[r²SCAN] NbFeRh6 [P4/mmm], neutral Fe-on-Nb antisite, 32-atom cell: N(E) within ~0.4 eV of EF = 0.826 states/eV per atom, spin polarization near the Fermi level = 6.83 %, net μ_spin per cell = 20.1 μ_B, largest single-site spin moment (m_max) = 3.461 μ_B